HSE06 run on ScHfZr2N4 [P2/m, no. 10], neutral Sc vacancy (V_{Sc}), 32 atoms per supercell, pure elements as reference (remark: doubtful: it includes the strain energy of another functional's geometry) finished: defect formation energy = 3.7 eV
PBEsol run on YScSe2 [P-3m1, no. 164], neutral Se vacancy (V_{Se}), 36 atoms per supercell, pure elements as reference finished: defect formation energy = 4.5 eV